Computed values

| Formula | Symmetry | Functional | Remark | ΔH_f [eV atom⁻¹] |
|---|---|---|---|---|
| tetragonal GaVSe₄ | I-4 | LDA | doubtful: it includes the strain energy of another functional's geometry | -0.38 |
| Hf3ZrTi2C3N3 | P31m | GGA-PBEsol | - | -1.28 |